Relaxed structures from a DFT study of interstitial Cu at the P core of the Lomer edge dislocation in InP (F-43m)

They can include metastable forms and reference structures, such as a clean host or a free molecule. Learned potentials proposed many of the starting structures, and made any amorphous part.

The defect in the dipole's cell (CuIn280P280, net moment 1 μB), relaxed in r2SCAN:
561
Lattice="20.6708 -20.9767 -2.0937 20.6722 20.9767 2.0832 0 0 16.707" pbc="T T T"
P 31.693 -5.228 -0.054
In 20.726 -18.751 -0.001
P 18.765 -17.182 -0.004
P 22.881 -17.25 -0.004
In 21.27 -12.764 -0.005
In 25.399 -12.801 -0.004
In 17.211 -12.651 -0.005
In 13.132 -12.456 -0.006
P 23.352 -11.257 -0.005
P 27.55 -11.35 -0.004
P 19.282 -11.201 -0.005
P 11.022 -11.101 -0.004
P 15.232 -11.104 -0.005
In 8.946 -6.938 -0.002
In 13.098 -6.938 -0.004
In 17.19 -6.835 -0.004
In 21.199 -6.741 -0.005
In 25.361 -6.729 -0.005
In 29.565 -6.717 -0.01
In 33.822 -6.717 -0.011
P 11.022 -5.556 -0.001
P 6.942 -5.435 -0.002
P 15.102 -5.435 -0.003
P 19.117 -5.225 -0.004
P 23.226 -5.223 -0.004
P 27.413 -5.181 -0.005
P 35.974 -5.181 -0.007
In 9.543 -1.367 -0.001
In 12.501 -1.367 -0.002
In 1.6 -0.76 0
In 5.742 -0.836 0
In 16.303 -0.836 -0.003
In 20.445 -0.76 -0.004
In 24.634 -0.726 -0.005
In 38.754 -0.726 -0.009
In 28.795 -0.576 -0.017
In 34.594 -0.575 -0.019
In 31.695 -2.272 0.92
P 20.253 -20.196 2.084
In 23.133 -15.777 2.086
In 19.019 -15.726 2.088
P 25.288 -14.311 2.084
P 21.124 -14.236 2.085
P 17.118 -14.082 2.083
In 19.296 -9.755 2.083
In 23.367 -9.754 2.084
In 27.543 -9.807 2.093
In 11.022 -9.703 2.085
In 15.222 -9.704 2.083
P 8.921 -8.334 2.088
P 13.123 -8.334 2.087
P 17.267 -8.253 2.084
P 25.45 -8.255 2.083
P 21.31 -8.219 2.084
P 29.605 -8.235 2.106
Cu 31.693 -4.762 2.086
In 11.022 -4.198 2.112
In 7.051 -4.023 2.086
In 14.992 -4.023 2.084
In 18.882 -3.765 2.085
In 22.982 -3.735 2.082
In 27.219 -3.653 2.081
In 36.169 -3.653 2.079
P 9.103 -2.608 2.141
P 12.94 -2.608 2.141
P 5.274 -2.267 2.088
P 16.77 -2.267 2.086
P 20.848 -2.21 2.084
P 24.992 -2.198 2.078
P 38.395 -2.198 2.074
P 29.178 -1.998 2.073
P 34.211 -1.997 2.071
In 8.532 2.022 2.101
In 13.513 2.021 2.1
In 4.232 2.194 2.095
In 17.813 2.194 2.091
In 21.99 2.225 2.087
In 26.063 2.291 2.091
In 37.325 2.292 2.087
In 29.923 2.749 2.07
In 33.465 2.75 2.069
P 11.022 3.228 2.095
P 6.482 3.613 2.086
P 15.563 3.613 2.084
P 19.835 3.727 2.086
P 23.951 3.794 2.084
P 27.814 4.07 2.078
P 35.574 4.071 2.077
P 31.694 4.472 2.077
In 8.946 8.021 2.092
In 13.099 8.021 2.091
In 17.317 8.175 2.087
In 21.447 8.212 2.084
In 25.506 8.326 2.081
In 29.584 8.521 2.078
P 11.023 9.609 2.092
P 15.166 9.627 2.088
P 19.365 9.719 2.085
P 23.434 9.776 2.082
P 27.484 9.873 2.08
In 25.527 14.142 2.082
In 17.356 14.247 2.087
In 21.517 14.235 2.083
P 19.49 15.753 2.086
P 23.599 15.752 2.084
In 20.714 -18.756 4.174
P 22.87 -17.251 4.174
P 18.753 -17.186 4.178
In 21.269 -12.763 4.173
In 25.397 -12.804 4.176
In 17.209 -12.65 4.172
In 13.132 -12.453 4.172
P 27.548 -11.354 4.183
P 23.352 -11.257 4.172
P 19.281 -11.2 4.172
P 11.022 -11.099 4.174
P 15.232 -11.102 4.173
In 8.94 -6.939 4.181
In 13.104 -6.939 4.18
In 17.189 -6.833 4.172
In 21.202 -6.74 4.172
In 25.364 -6.73 4.17
In 29.59 -6.683 4.209
In 33.797 -6.683 4.208
P 11.022 -5.573 4.202
P 6.939 -5.434 4.176
P 15.105 -5.434 4.175
P 19.12 -5.226 4.172
P 23.231 -5.223 4.169
P 27.419 -5.183 4.165
P 31.694 -5.163 4.232
P 35.969 -5.183 4.163
In 9.655 -1.2 4.213
In 12.389 -1.199 4.213
In 1.582 -0.758 4.18
In 5.727 -0.839 4.185
In 16.317 -0.839 4.183
In 20.463 -0.758 4.176
In 24.664 -0.727 4.167
In 38.724 -0.727 4.163
In 28.881 -0.601 4.167
In 34.507 -0.601 4.165
P 7.937 0.629 4.181
P 14.107 0.629 4.18
P 3.766 0.747 4.179
P 18.278 0.747 4.175
P 22.463 0.78 4.172
P 26.636 0.879 4.183
P 36.752 0.88 4.18
P 30.575 1.373 4.166
P 32.814 1.374 4.165
In 11.023 4.825 4.188
In 6.664 5.11 4.178
In 15.381 5.11 4.176
In 19.584 5.2 4.176
In 23.697 5.251 4.176
In 27.698 5.502 4.167
In 35.691 5.503 4.166
In 31.694 5.821 4.166
P 8.922 6.453 4.181
P 13.123 6.453 4.181
P 17.428 6.666 4.175
P 21.592 6.74 4.174
P 25.598 6.895 4.169
P 29.589 7.134 4.168
P 33.799 7.134 4.167
In 11.023 11.17 4.185
In 15.174 11.169 4.185
In 19.349 11.223 4.174
In 23.42 11.222 4.17
In 27.494 11.273 4.169
P 13.111 12.742 4.198
P 17.266 12.722 4.174
P 25.449 12.723 4.17
P 21.406 12.758 4.172
In 19.735 17.242 4.172
In 23.834 17.212 4.172
P 21.868 18.767 4.172
In 27.269 -3.662 6.244
In 36.118 -3.662 6.242
In 31.694 -3.496 6.214
P 38.342 -2.201 6.249
P 29.353 -2.097 6.233
P 34.035 -2.097 6.232
In 29.918 2.758 6.248
In 33.47 2.758 6.247
P 20.231 -20.204 6.259
In 23.128 -15.778 6.263
In 19.016 -15.727 6.264
P 25.282 -14.309 6.266
P 21.121 -14.236 6.262
P 17.118 -14.08 6.261
In 19.297 -9.753 6.26
In 23.369 -9.753 6.26
In 27.541 -9.807 6.276
In 11.022 -9.698 6.262
In 15.225 -9.703 6.263
P 8.917 -8.335 6.269
P 13.126 -8.335 6.268
P 17.27 -8.252 6.261
P 25.452 -8.252 6.26
P 21.313 -8.218 6.261
P 29.606 -8.236 6.292
In 11.022 -4.135 6.27
In 7.056 -4.016 6.266
In 14.988 -4.016 6.265
In 18.902 -3.763 6.262
In 23.02 -3.735 6.256
P 9.073 -2.586 6.27
P 12.971 -2.586 6.27
P 5.255 -2.277 6.267
P 16.789 -2.277 6.264
P 20.879 -2.216 6.259
P 25.046 -2.202 6.253
In 8.51 2.023 6.273
In 13.534 2.023 6.272
In 4.219 2.191 6.27
In 17.826 2.191 6.266
In 22.002 2.221 6.263
In 26.075 2.279 6.271
In 37.314 2.28 6.268
P 11.022 3.218 6.269
P 6.466 3.619 6.269
P 15.579 3.619 6.266
P 19.847 3.725 6.264
P 23.963 3.79 6.266
P 27.81 4.075 6.259
P 35.578 4.075 6.257
P 31.694 4.475 6.257
In 8.945 8.019 6.273
In 13.1 8.019 6.272
In 17.319 8.172 6.267
In 21.447 8.214 6.262
In 25.507 8.327 6.258
In 29.584 8.524 6.256
P 11.023 9.606 6.276
P 15.168 9.622 6.275
P 19.364 9.72 6.262
P 23.435 9.777 6.259
P 27.484 9.875 6.258
In 25.527 14.144 6.258
In 17.353 14.246 6.261
In 21.514 14.237 6.261
P 19.485 15.754 6.258
P 23.596 15.751 6.26
In 20.705 -18.759 8.346
P 22.862 -17.256 8.348
P 18.739 -17.197 8.345
In 21.272 -12.76 8.348
In 17.213 -12.65 8.349
In 13.132 -12.449 8.349
P 23.354 -11.255 8.349
P 19.283 -11.198 8.349
P 15.235 -11.103 8.349
In 17.193 -6.832 8.349
In 21.208 -6.738 8.348
In 25.366 -6.728 8.346
P 19.127 -5.227 8.349
P 23.239 -5.221 8.347
P 27.419 -5.168 8.343
P 35.968 -5.168 8.342
P 31.694 -5.037 8.341
In 20.48 -0.763 8.348
In 24.692 -0.733 8.343
In 28.972 -0.651 8.334
In 34.416 -0.651 8.333
In 38.695 -0.732 8.339
P 18.29 0.742 8.35
P 22.484 0.773 8.347
P 26.696 0.84 8.342
P 36.692 0.841 8.338
P 30.577 1.38 8.342
P 32.811 1.38 8.341
In 27.699 5.507 8.345
In 35.689 5.507 8.344
In 31.694 5.824 8.345
P 25.598 6.896 8.347
P 29.59 7.138 8.346
P 33.798 7.138 8.345
In 23.419 11.224 8.347
In 27.491 11.274 8.348
P 25.446 12.725 8.347
P 21.403 12.759 8.349
In 19.696 17.241 8.346
In 23.814 17.213 8.349
P 21.837 18.761 8.347
In 25.399 -12.802 8.357
P 27.552 -11.35 8.365
P 11.022 -11.097 8.35
In 8.946 -6.924 8.351
In 13.098 -6.924 8.35
In 29.593 -6.642 8.353
In 33.795 -6.643 8.352
P 11.022 -5.548 8.352
P 6.933 -5.436 8.352
P 15.111 -5.436 8.351
In 9.652 -1.221 8.352
In 12.392 -1.221 8.352
In 1.565 -0.763 8.353
In 5.722 -0.84 8.353
In 16.322 -0.84 8.351
P 7.938 0.619 8.353
P 14.106 0.619 8.352
P 3.754 0.741 8.354
In 11.023 4.818 8.358
In 6.658 5.114 8.357
In 15.387 5.114 8.355
In 19.589 5.199 8.353
In 23.7 5.249 8.351
P 8.922 6.449 8.36
P 13.123 6.449 8.359
P 17.434 6.667 8.357
P 21.595 6.741 8.351
In 11.023 11.169 8.368
In 15.176 11.169 8.368
In 19.348 11.223 8.35
P 13.11 12.741 8.385
P 17.265 12.724 8.351
P 20.24 -20.201 10.437
In 23.128 -15.781 10.435
In 19.018 -15.726 10.426
P 25.284 -14.318 10.439
P 21.123 -14.236 10.433
P 17.118 -14.081 10.436
In 19.3 -9.752 10.438
In 23.371 -9.752 10.437
In 27.558 -9.781 10.444
In 11.022 -9.698 10.438
In 15.226 -9.702 10.436
P 8.917 -8.335 10.434
P 13.127 -8.335 10.433
P 17.271 -8.251 10.439
P 21.316 -8.216 10.437
P 25.455 -8.249 10.436
In 11.022 -4.135 10.433
In 7.056 -4.015 10.437
In 14.988 -4.015 10.436
In 18.904 -3.763 10.436
In 23.022 -3.736 10.437
In 27.268 -3.658 10.435
In 36.119 -3.658 10.433
P 9.073 -2.585 10.434
P 12.971 -2.585 10.434
P 5.254 -2.277 10.44
P 16.791 -2.277 10.437
P 20.882 -2.216 10.438
P 25.047 -2.201 10.436
P 38.34 -2.201 10.432
P 29.362 -2.107 10.431
P 34.026 -2.107 10.43
In 8.508 2.02 10.436
In 13.537 2.02 10.435
In 4.214 2.188 10.44
In 17.831 2.188 10.436
In 22.011 2.217 10.434
In 26.093 2.261 10.425
In 37.295 2.261 10.422
In 29.919 2.754 10.436
In 33.469 2.754 10.435
P 11.022 3.213 10.441
P 6.463 3.615 10.442
P 15.582 3.615 10.44
P 19.853 3.721 10.438
P 23.977 3.779 10.432
P 27.812 4.072 10.432
P 35.576 4.072 10.43
P 31.694 4.47 10.431
In 8.946 8.019 10.449
In 13.099 8.019 10.448
In 17.317 8.175 10.448
In 21.445 8.216 10.437
In 25.504 8.327 10.435
In 29.584 8.527 10.433
P 19.362 9.721 10.44
P 23.433 9.779 10.436
P 27.481 9.873 10.435
In 25.523 14.145 10.435
In 17.35 14.248 10.437
In 21.509 14.239 10.437
P 23.589 15.75 10.437
P 19.477 15.756 10.436
P 29.628 -8.184 10.454
In 31.694 -3.518 10.459
P 11.023 9.608 10.457
P 15.164 9.627 10.457
In 20.723 -18.754 12.521
P 22.878 -17.252 12.525
P 18.766 -17.18 12.516
In 21.27 -12.764 12.523
In 25.397 -12.804 12.521
In 17.211 -12.65 12.524
In 13.132 -12.453 12.525
P 27.55 -11.355 12.517
P 23.352 -11.256 12.524
P 19.282 -11.2 12.525
P 11.022 -11.1 12.525
P 15.233 -11.102 12.525
In 8.94 -6.938 12.522
In 13.105 -6.938 12.52
In 17.191 -6.832 12.527
In 21.204 -6.738 12.526
In 25.362 -6.732 12.526
In 29.601 -6.621 12.548
In 33.786 -6.621 12.547
P 11.022 -5.572 12.501
P 6.938 -5.433 12.528
P 15.106 -5.433 12.526
P 19.123 -5.225 12.526
P 23.235 -5.221 12.527
P 27.411 -5.171 12.526
P 35.976 -5.171 12.524
In 9.655 -1.2 12.492
In 12.39 -1.2 12.492
In 1.572 -0.761 12.529
In 5.722 -0.84 12.523
In 16.322 -0.84 12.52
In 20.473 -0.761 12.524
In 24.679 -0.731 12.526
In 38.709 -0.73 12.522
In 28.932 -0.638 12.513
In 34.455 -0.638 12.512
P 7.934 0.626 12.528
P 14.11 0.626 12.526
P 3.759 0.744 12.53
P 18.285 0.744 12.527
P 22.475 0.776 12.525
P 26.673 0.853 12.516
P 36.715 0.853 12.512
P 30.576 1.371 12.522
P 32.812 1.371 12.521
In 11.023 4.819 12.522
In 6.662 5.106 12.532
In 15.383 5.105 12.53
In 19.588 5.196 12.524
In 23.698 5.25 12.514
In 27.699 5.505 12.519
In 35.689 5.506 12.518
In 31.694 5.822 12.519
P 8.922 6.445 12.532
P 13.123 6.445 12.531
P 17.432 6.659 12.53
P 21.593 6.74 12.522
P 25.598 6.895 12.522
P 29.59 7.136 12.52
P 33.798 7.136 12.519
In 11.023 11.187 12.538
In 15.158 11.195 12.536
In 19.345 11.224 12.527
In 23.417 11.225 12.525
In 27.491 11.274 12.521
P 17.262 12.728 12.527
P 25.445 12.725 12.525
P 13.088 12.792 12.546
P 21.4 12.76 12.526
In 19.695 17.241 12.526
In 23.813 17.214 12.524
P 21.835 18.76 12.525
P 31.694 -4.996 12.604
P 20.275 -20.193 14.614
In 23.134 -15.777 14.613
In 19.02 -15.725 14.611
P 25.288 -14.31 14.613
P 21.126 -14.236 14.612
P 17.119 -14.081 14.613
In 19.296 -9.755 14.614
In 23.366 -9.754 14.613
In 27.538 -9.81 14.604
In 11.022 -9.702 14.614
In 15.222 -9.704 14.614
P 8.921 -8.333 14.614
P 13.123 -8.333 14.613
P 17.268 -8.253 14.614
P 25.449 -8.254 14.614
P 21.31 -8.219 14.613
P 29.603 -8.238 14.594
In 11.022 -4.199 14.592
In 7.049 -4.022 14.619
In 14.996 -4.022 14.617
In 18.891 -3.764 14.615
In 23.001 -3.737 14.616
In 27.238 -3.659 14.615
In 36.149 -3.659 14.613
P 9.103 -2.609 14.563
P 12.942 -2.609 14.563
P 5.268 -2.268 14.62
P 16.776 -2.268 14.617
P 20.863 -2.212 14.616
P 25.018 -2.197 14.619
P 38.369 -2.197 14.615
P 29.28 -2.068 14.615
P 34.106 -2.068 14.615
In 8.531 2.019 14.607
In 13.514 2.019 14.606
In 4.229 2.192 14.613
In 17.816 2.192 14.61
In 21.993 2.222 14.609
In 26.06 2.294 14.585
In 37.328 2.295 14.58
In 29.921 2.751 14.618
In 33.468 2.752 14.616
P 11.022 3.225 14.615
P 6.48 3.61 14.624
P 15.565 3.609 14.622
P 19.838 3.724 14.615
P 23.95 3.796 14.604
P 27.812 4.072 14.606
P 35.576 4.073 14.604
P 31.694 4.471 14.605
In 8.947 8.018 14.617
In 13.098 8.018 14.616
In 17.319 8.173 14.612
In 21.447 8.213 14.612
In 25.506 8.327 14.61
In 29.584 8.523 14.609
P 11.023 9.607 14.617
P 15.166 9.622 14.609
P 19.364 9.72 14.614
P 23.434 9.777 14.612
P 27.483 9.875 14.61
In 25.525 14.145 14.613
In 17.355 14.244 14.617
In 21.512 14.239 14.614
P 19.481 15.756 14.616
P 23.593 15.752 14.614
In 31.693 -3.386 14.738
P 8.003 0.613 16.708
P 14.042 0.612 16.706
P 3.786 0.753 16.708
P 18.259 0.753 16.704
P 22.441 0.783 16.702
P 26.591 0.9 16.682
P 36.798 0.901 16.678
P 30.571 1.357 16.695
P 32.818 1.358 16.694
In 11.023 4.824 16.707
In 6.664 5.113 16.708
In 15.381 5.113 16.706
In 19.582 5.2 16.703
In 23.696 5.251 16.699
In 27.695 5.501 16.696
In 35.693 5.502 16.695
In 31.694 5.82 16.695
P 8.924 6.453 16.709
P 13.121 6.452 16.708
P 17.427 6.667 16.704
P 21.59 6.74 16.701
P 25.597 6.895 16.699
P 29.588 7.133 16.697
P 33.8 7.133 16.696
In 11.023 11.169 16.706
In 15.178 11.167 16.695
In 19.35 11.222 16.703
In 23.42 11.222 16.701
In 27.494 11.273 16.699
P 13.113 12.739 16.687
P 17.267 12.722 16.705
P 25.448 12.724 16.7
P 21.406 12.758 16.701
In 19.715 17.24 16.706
In 23.825 17.213 16.702
P 21.854 18.764 16.704
